{"formula": "intermetallic YMg4Ag", "sg": "Pmma, No. 51", "xc": "r2SCAN", "formation energy [eV/atom]": -0.1}
{"formula": "intermetallic ScZr4", "sg": "Imma, No. 74", "xc": "r2SCAN", "formation energy [eV/atom]": 0.0}
{"formula": "Fe2Ru4GaAl", "sg": "P4/mmm", "xc": "r2SCAN", "formation energy [eV/atom]": -0.3}
{"formula": "K6AuBr5 (potassium gold bromide)", "sg": "C2/m, No. 12", "xc": "r2SCAN+rVV10", "formation energy [eV/atom]": -1.7}
{"formula": "Cs2Sc2TeSe3", "sg": "P3m1", "xc": "r2SCAN+rVV10", "formation energy [eV/atom]": -1.8}
{"formula": "K2Li2PuO4 (potassium lithium plutonium oxide)", "sg": "C2/m, No. 12", "xc": "r2SCAN+U", "formation energy [eV/atom]": -2.4}
{"formula": "intermetallic Mg5Pd6Cu", "sg": "Immm, No. 71", "xc": "r2SCAN", "formation energy [eV/atom]": -0.6}
{"formula": "Sc2Co3Si", "sg": "P63/mmc", "xc": "r2SCAN", "formation energy [eV/atom]": -0.5}
{"formula": "Ge1 Si1 Y1", "sg": "Cmcm, No. 63", "xc": "r2SCAN", "formation energy [eV/atom]": -0.6}
{"formula": "MnPt14Ga", "sg": "Amm2", "xc": "r2SCAN", "formation energy [eV/atom]": -0.2}
{"formula": "Rb3TlPu2O9 (rubidium thallium plutonium oxide)", "sg": "P-3m1, No. 164", "xc": "r2SCAN+U", "formation energy [eV/atom]": -2.1}
{"formula": "CsTlCdSe2", "sg": "C2/m", "xc": "r2SCAN+rVV10", "formation energy [eV/atom]": -0.9}